[r2SCAN] Li3AuO3 (P42/mnm): maximum zone-center phonon frequency without the nonanalytic correction = 651 cm⁻¹, differential Raman cross-section per unit volume of the most intense peak between 700 and 1400 cm⁻¹ = 0.0 10⁻⁹ per cm and steradian, combined scattering efficiency of all Raman peaks from 700 to 1400 cm⁻¹ (longitudinal optical phonons omitted) = 0.0 10⁻⁹ per cm and steradian
[LDA] Ag3Al4 (R-3m): E_f = -0.08 eV atom⁻¹